{"compound": "a-InGaZnO4 at a low density of 5.53 g/cm³", "system": "24 Ga atoms, defect-free quenched configuration #6", "method": "DFT-r2SCAN", "remark": "such values missed their lab check; a learned potential made the glass", "mean absolute ⁷¹Ga quadrupolar coupling constant C_Q over all sites [MHz]": 16.4, "average absolute nuclear quadrupole coupling constant (C_Q) of ⁷¹Ga for the 21 sites with 4-fold oxygen coordination [MHz]": 16.6, "average absolute nuclear quadrupole coupling constant (C_Q) of ⁷¹Ga for the 3 sites with 5-fold oxygen coordination [MHz]": 15.1}
{"compound": "bare Mo(110)", "system": "pentanenitrile adsorbed, 1.12 nm² cell", "method": "optB88-vdW//r2SCAN+rVV10", "remark": "not checked against measurements", "energy of molecular adsorption, with negative values meaning bound [eV]": -3.35}
{"compound": "monoclinic GaAl7N8", "space_group": "Cm", "system": "C_{Al}, ordered alloy, Wyckoff position 4b, coordinated by 4 N at an average distance of 1.89 Å", "method": "DFT-HSE06", "remark": "the host's gap may be too narrow; this method missed its lab check", "(0/+) thermodynamic transition level above the valence band edge [eV]": 3.76, "(0/+) thermodynamic transition level below the conduction band edge [eV]": 1.47, "(−/0) thermodynamic transition level above the valence band edge [eV]": 4.04, "(−/0) thermodynamic transition level below the conduction band edge [eV]": 1.19}
{"compound": "dissociation of adsorbed HCO into adsorbed CH and O on Ru(0001)", "method": "optB88-vdW//rev-vdW-DF2", "remark": "the same calculation in rev-vdW-DF2 missed its lab check", "forward barrier Ea,fwd, referenced to the adsorbed reactant [eV]": 0.83}
{"compound": "initially bare TiN(100), then modified (N replaced by 3 F: 5.6 per nm²)", "system": "recoil ejection of F from the surface, kick along the outward normal to the F atom, which has 1 F-Ti bond to the surface and lies 0.02 Å below the highest atom, 0.71 nm² cell at 0 K, one trajectory after a recoil of 8.328 eV", "method": "r2SCAN molecular dynamics", "remark": "the fragment may still share charge with the slab where its flight was stopped", "local magnetic moment in the atomic spheres of the F at 5.93 fs [Bohr magnetons]": 0.00, "local magnetic moment in the atomic spheres of the F at 12.25 fs [Bohr magnetons]": 0.00, "local magnetic moment in the atomic spheres of the F at 18 fs [Bohr magnetons]": 0.00, "local magnetic moment in the atomic spheres of the F at 25.59 fs [Bohr magnetons]": 0.10, "local magnetic moment in the atomic spheres of the F at 33.98 fs [Bohr magnetons]": 0.24, "local magnetic moment in the atomic spheres of the F at 44.7 fs [Bohr magnetons]": 0.30}
{"compound": "cubic copper", "space_group": "Fm-3m", "system": "free-standing (111) slab, 1.45 nm thick,, thickness of 7 atomic planes", "method": "PBEsol on rescaled r2SCAN geometries", "Fermi-level DOS per atom [states/(eV atom)]": 0.324}
{"compound": "cubic platinum dialuminide", "space_group": "Fm-3m", "system": "(311)-oriented surface, outer planes as cut: Al/Al/Pt/Al at depths of 0.0/0.9/1.3/1.8 Å", "method": "optB88-vdW//rev-vdW-DF2", "remark": "not checked against measurements", "work function φ [eV]": 4.23}
{"compound": "pristine anatase TiO2(101)", "system": "ordered monolayer of the phosphonic acid C4H11O3P (R-PO(OH)2 → RPO3H* + H*, R = butyl, H* on a surface anion), grafting density 2.58 molecules/nm², 1 per simulation cell", "method": "BEEF-vdW on rev-vdW-DF2 geometries", "remark": "not checked against measurements", "reaction energy per molecule relative to the uncoated surface and gas-phase molecules (negative = favorable) [eV]": -1.82}
{"compound": "amorphous SiO2 with 4.1 OH per nm²", "system": "reaction O-H* + Hf(OtBu)4 → O-Hf(OtBu)3* + tBuOH (Hf(OtBu)4 = tetrakis(tert-butoxo)hafnium) at a full inhibitor layer of butylphosphonic acid (bound by BuPO3H2 + OH* → PC4H10O3* + H2O; 3.4 per nm²), 1.45 nm² cell, gas at 10 Pa", "method": "transition-state theory on HSE06-D3(BJ)//r2SCAN+rVV10", "remark": "not checked against measurements; crowded by its periodic images; from a constrained structure, not a true saddle; one patch of a glass that a learned potential made; other bonds change too; the slab has a lower form; with estimated vibrations", "log10 of the rate constant from the adsorbed state in s⁻¹ at 250 °C": -62.0}
{"compound": "Si(111), with one F on each top Si atom", "system": "etch step (*Si)3SiF + NH3(g) → (*Si)3Si(NH2) + HF(g) (NH3 replacing F), 1.15 nm² cell", "method": "RPBE//r2SCAN+rVV10", "remark": "r2SCAN+rVV10 missed its lab check on barriers", "Ea (from the adsorbed state) [eV]": 0.55, "barrier height relative to the separated reactants [eV]": 0.78, "ΔE‡_rev (from an intermediate) [eV]": 0.40, "effective activation energy Ea,eff (largest rise from any state to any subsequent state, desorption included) [eV]": 0.78}
{"compound": "TiO2 in the rutile structure with Ge occupying 1 of the Ti sites in 8 formula units", "system": "coherent (110) epitaxy on RuO2, no misfit relaxation, film symmetry Cm", "method": "DFT (LDA)", "remark": "not checked against measurements; for one orientation of the dopants", "energy cost of straining the stress-free cell [meV per formula unit]": 98.4, "in-plane stress (σxx + σyy)/2 (tensile positive) [GPa]": 7.9, "in-plane strain εa imposed through the basal lattice constant (tensile > 0) [%]": -2.26, "in-plane lattice-mismatch strain via c (negative if compressive) [%]": 5.53}
{"compound": "Sn(NMe2)4 adsorbed on bare β-Ga2O3(010)", "system": "molecularly adsorbed at 0.73 per nm²", "method": "r2SCAN+rVV10", "remark": "partly dissociated, with a bond stretched by over 18%; the surface is metastable, as it has a lower form", "Q_Bader(adsorbate), net [e]": 0.34, "vacuum-level change caused by the adsorbate [eV]": -1.51}
{"compound": "one added water molecule (whole or as two hydroxyls) in amorphous In-Ga-Zn oxide (In:Ga:Zn = 2:1:3)", "system": "mean over sites beside voids, Fermi level at the conduction band minimum, against water vapour", "method": "DD-PBE0", "remark": "a learned potential made the glass; not checked against measurements, and a related check on crystals missed; without dispersion", "formation energy (charge 0, as two hydroxyls) [eV]": -1.00, "formation energy (charge 0, as a whole molecule) [eV]": -0.19}
{"compound": "SiO2 on Si(001) (model 2)", "system": "added N atom (bonded to 1 H at 1.01 Å and 2 Si at 1.70 Å; 1.3 Å into the Si from the interface) at a regular Si-Si bond with added NH (charge 0; 1.4 Å into the Si from the interface) in a stack", "method": "DFT-HSE06", "remark": "one small model of the interface", "ground-state intrinsic atomic orbital (IAO) charge on the nitrogen atom [e]": -1.06}
{"compound": "HfO2", "space_group": "Pca21", "system": "vacancy of O, charge -1, spin 1/2, on the O site with 4 Hf at a mean 2.18 Å, about C1 symmetry, nucleus: O with 3 Hf at 2.01 to 2.18 Å, 2.18 Å from the atom with the most spin", "method": "DFT-HSE06", "remark": "the electron may be partly the host's own", "spin-up minus spin-down p occupation in the atom's PAW sphere [electrons]": 0.016}
{"compound": "the gas-phase dissociative electron attachment e⁻ + Hguan → (CH3)2CHNHC(N(CH3)2)NC(CH3)2⁻ + H", "system": "parent molecule: N,N'-diisopropyl-N'',N''-dimethylguanidine", "method": "ωB97M-V//ωB97X-D3(BJ)", "remark": "not checked against measurements", "0 K thermochemical threshold energy [eV]": 3.69}
{"compound": "gas-phase ion-pair formation e⁻ + Ir(OMe)3 → Ir(OMe)2⁻ + OCH3⁺ (rearranged) + e⁻", "method": "r2SCAN-D4//ωB97X-D3(BJ)", "remark": "not checked against measurements", "0 K thermochemical threshold energy [eV]": 8.69}
{"compound": "NH2/NH-terminated amorphous Si3N4 (4.3 NH2/nm², 4.3 NH/nm²)", "system": "reaction N-H* + Hf(OtBu)4 → N-Hf(OtBu)3* + tBuOH (Hf(OtBu)4 = tetrakis(tert-butoxo)hafnium) at a full inhibitor layer of acetylacetone (enol) (bound by Hacac + NH2* → C5H7O2* + NH3; 3.4 per nm²), less one molecule per cell,, 1.16 nm² surface unit cell, gas-phase pressure of 10 Pa", "method": "transition-state theory on rev-vdW-DF2//r2SCAN+rVV10", "remark": "not checked against measurements; a higher saddle may lie on the way; its edge-sharing tetrahedra may be unusually reactive; one patch of a glass that a learned potential made; the slab has a lower form; with estimated vibrations", "log10 of the reaction probability at 250 °C": -39.4}
{"compound": "amorphous phase of In-Ga-Zn-O with 2:1:2 cation stoichiometry", "system": "In atom (bonded to 5 O; 3.98 Å from the defect) at an O vacancy (charge 0; the missing O was bonded to 3 In; nearest metals In at 1.8 Å, In at 1.9 Å, In at 2.5 Å, In at 3.2 Å and Zn at 3.5 Å)", "method": "DFT-r2SCAN", "remark": "such values missed their lab check, which had only other elements; a learned potential made the glass", "¹¹⁵In NQCC (C_Q) [MHz]": -262, "asymmetry parameter of the nuclear quadrupole interaction": 0.73}
{"compound": "unsupported 8-cation-layer Hf0.5Zr0.5O2 (100) slab cleaved from the tetragonal P42/nmc phase", "system": "indexing cell: 3.6 × 3.6 × 5.2 Å, cation order: alternating Hf/Zr planes, H2O coverage: 5 per 37 Å² cell on each face", "method": "PBEsol on r2SCAN+rVV10 geometries", "remark": "the same calculation in r2SCAN+rVV10 missed its lab check", "surface formation energy (mean of both faces, relative to the crystal and free H2O at 0 K) [J m-2]": -0.89}
{"compound": "non-crystalline In-Ga oxide of metal composition In:Ga = 1:1", "system": "O atom (neighbours Ga at 1.94 Å (which has 5 O), In at 2.10 Å (4 O), In at 2.24 Å (6 O), In at 2.27 Å (6 O); 3.38 Å from the defect) at an O vacancy (charge +1; the missing O was bonded to 1 In and 2 Ga; nearest metals Ga at 1.7 Å, In at 1.9 Å, Ga at 2.5 Å, Ga at 3.3 Å and In at 3.4 Å)", "method": "LAK on r2SCAN geometries", "remark": "a learned potential made the glass; this form is never the stable one in HSE06", "atomic s spin population ρs in the PAW sphere [electrons]": 0.003, "on-site p spin magnetisation within the PAW radius [electrons]": 0.048}
{"compound": "[CuF3(OH)]2- (solvent: water)", "system": "square planar, doublet", "method": "ωB97M-V/SMD//B3LYP-D4 with no outer waters", "energy of the highest occupied molecular orbital [eV]": -9.211, "LUMO level (possibly a diffuse orbital) [eV]": 0.913, "continuum solvation energy [kJ/mol]": -925.7, "electric dipole moment μ (centre-of-mass origin) [D]": 1.88}
{"compound": "an extra Sn atom in amorphous W2C", "system": "relaxed from the largest voids, mean over sites", "method": "PBEsol on r2SCAN geometries", "remark": "not checked against measurements; a learned potential made the glass", "heat of solution relative to bulk Sn [eV]": 2.10}
{"compound": "second transition state in the aqueous cleavage of the Si-C bond of Si(OH)3-CH2SiH3 (a cluster model of SiC or SiCO) by HF", "system": "2 further explicit waters, etchant at 1 mol/L, dissociative path; at this point: Si-F forms and 2 H transfers", "method": "ωB97M-V/SMD//B3LYP-D4", "IAO net charge q(Si) of the central atom [e]": 1.85, "IAO charge on the leaving C [e]": -0.89, "WBI of the forming Si–F bond": 0.08}
{"compound": "amorphous phase of In-Ga-Zn-O with 1:3:2 cation stoichiometry", "system": "Ga atom (bonded to 4 O; 3.81 Å from the defect) at interstitial H (charge -1; as H on metal; nearest metals Ga at 1.6 Å, Ga at 2.5 Å, Zn at 2.8 Å, Zn at 2.9 Å and Zn at 3.4 Å)", "method": "DFT-r2SCAN", "remark": "such values missed their lab check; a learned potential made the glass; usually not the lowest form at this charge; includes a lasting rearrangement of the glass", "⁷¹Ga NMR quadrupolar coupling parameter C_Q [MHz]": -14.2, "asymmetry parameter of the nuclear quadrupole interaction": 0.86}
{"compound": "InMe3 adsorbed on a free monolayer of h-BN", "system": "coverage 0.74 per nm², intact", "method": "ωB97M-V//r2SCAN+rVV10", "remark": "not checked against measurements", "adsorption energy (negative if bound) [eV]": -0.68}
{"compound": "an isolated pair of neutral Cd and W atoms", "system": "lowest electronic state found, head-on collision, by centre-of-mass energy", "method": "scalar-relativistic Hartree-Fock", "remark": "not checked against measurements; lacks spin-orbit coupling, which matters here", "classical turning point at 1 eV [Å]": 2.459, "classical turning point at 3 eV [Å]": 2.189, "classical turning point at 10 eV [Å]": 1.862, "classical turning point at 30 eV [Å]": 1.555, "classical turning point at 100 eV [Å]": 1.231}
{"compound": "MoO2Br2* → MoO2Br* + Br* on the Mo/N-terminated β-Mo2N(001) surface", "method": "RPBE//rev-vdW-DF2", "remark": "this method puts whole depositions too far uphill", "ΔEr (each adsorbed species calculated separately) [eV]": 0.13}
{"compound": "orthorhombic molybdenum mononitride", "space_group": "Pnma", "method": "PBEsol on r2SCAN geometries", "formation energy per atom [eV atom⁻¹]": -0.61, "measured": "MoN (phase not stated): formation enthalpy -17 kcal/mol"}
{"compound": "amorphous phase of In-Ga-Zn-O with 3:1:1 cation stoichiometry", "system": "O vacancy (charge +1; the missing O was bonded to 3 In; nearest metals In at 2.1 Å, In at 2.1 Å, In at 2.1 Å, Ga at 3.5 Å and In at 3.8 Å)", "method": "DFT-HSE06", "remark": "not checked against measurements; a learned potential made the glass", "energy relative to the average of the two neighboring charge states (positive if this form is never stable) [eV]": 1.11}
{"compound": "single SnSe sheet adopting the SnS crystal structure", "system": "lowest form kept from a search in a 2×2 cell, on the polar form's lattice, space group Pmn21", "method": "r2SCAN+rVV10", "remark": "not checked against measurements; only roughly relaxed, and may have returned to the polar or another known form", "energy measured from that of the polar phase [meV per 4-atom cell]": 0.00, "magnitude of the electrostatic potential step across it [V]": 0.000, "geometric thickness (between the outermost planes of atomic centers) [Å]": 2.93}
{"compound": "ferroelectric orthorhombic zirconium dioxide", "system": "Ca_{Zr}", "method": "DFT-HSE06", "remark": "the host's gap may be too narrow", "(2−/0) thermodynamic transition level above the valence band edge [eV]": 1.14, "(2−/0) thermodynamic transition level below the conduction band edge [eV]": 4.39}